Calculated properties

formula, space group, system, method, remark, result, measured
Sc2SbSe, P4/mmm, -, PET-OMAD-S (machine-learned potential), -, elastic modulus C44 29.46 GPa; Hill-averaged Poisson ratio 0.264; isotropic aggregate VP 5.023 km s⁻¹; polycrystalline transverse sound velocity 2.844 km s⁻¹; Debye characteristic temperature from elastic data 335.0 K, -
wurtzite indium monoantimonide, P6_3mc, +1.8% [1-100]/[0001] shear strain, hybrid DFT (HSE06), doubtful: the gap is so narrow that the bands may be crossed or inverted, calculated electronic band gap 0.11 eV, "unstrained InSb (zincblende, F-43m): band gap = 0.18 eV (298 K)"
Li1 Se3 Ta1, R3c, -, DFT (r2SCAN), -, hole effective mass mh* harmonically averaged over directions 0.529 m₀, -
In1 N4 Sc2 Y1, C2/m, -, evGW0@r²SCAN, -, calculated electronic band gap 1.86 eV, -